Computed values

compound  functional  remark  result
the Σ27 (115)[1-10] symmetric tilt grain boundary in bcc Ta  r²SCAN  this method missed its lab check; may depend on the cell's size  interfacial energy of the grain boundary 1.492 J/m^2; excess volume per unit area 0.28 Å
(33$\bar{6}$5) twin boundary of WC-structured TaN  RPBE  not checked against measurements; a lower structure may exist  specific grain boundary energy 2.813 J/m^2